| Crystal | Space group | Theory | Remark | Energy of mixing from Sc4Pt2CuZn and Sc4Pt2CuCd in the R-3m structure [meV/atom] |
|---|---|---|---|---|
| monoclinic Sc8Pt4Cu2ZnCd | P2/m, #10 | rev-vdW-DF2 | doubtful: it includes the strain energy of another functional's geometry | 1.136 |